Calculated properties

transition-state theory on rev-vdW-DF2//r2SCAN+rVV10 predicts that the reaction O-H* + MoOCl4 → O-MoOCl3* + HCl on fully OH-covered 4H-SiC(0001) with one OH on each top Si site (0.98 nm² cell, gas at 10 Pa) (remark: this method missed its lab check on sticking probabilities; a higher saddle may lie on the way; an electron probably moves on adsorption; on the hexagonally stacked one of this polytype's two terraces) has a Arrhenius activation energy of the reaction from the adsorbed state (250 °C) of 1.05 eV and a log10 of the rate constant of the reaction from the adsorbed state in s⁻¹ (250 °C) of 1.0.
LAK on r2SCAN geometries predicts that an O atom (bonded to 1 In and 2 Ga; to 2 In and 2 Ga without the defect; 2.91 Å from the defect) at an O vacancy holding two H (charge 0; as two H on metals; the missing O was bonded to 2 In and 1 Ga; nearest metals Ga at 1.9 Å, In at 2.1 Å, In at 2.2 Å, Ga at 3.6 Å and In at 3.7 Å) in amorphous InGaO_x (In/Ga = 1/1) (remark: such values missed their lab check; a learned potential made the glass) has a quadrupole coupling C_Q of ¹⁷O of 4.08 MHz.
r2SCAN+rVV10 gives trimethylaluminium adsorbed on a full inhibitor layer of acetic acid (bound by AcOH → C2H3O2* + ½ H2; 7.6 per nm²) on clean Ru(0001) (1.57 nm² cell) (remark: the inhibitors move aside, over an unknown barrier) a shortest distance from the molecule's Al to an inhibitor's O of 1.88 Å, a height of the precursor's Al above the undisturbed layer's top heavy atom of 1.9 Å and a net Bader charge of the adsorbed molecule of 0.02 e.
LDA gives w-Al0.75Sc0.25N with 8.33% As on the anion sublattice (stress-free, one quasi-random Al36Sc12N44As4 cell, single domain) (remark: not checked against measurements) an elastic constant C11 of 301 GPa, an elastic constant C12 of 151 GPa, an elastic constant C13 of 115 GPa, an elastic constant C33 of 229 GPa and an elastic constant C44 of 91 GPa.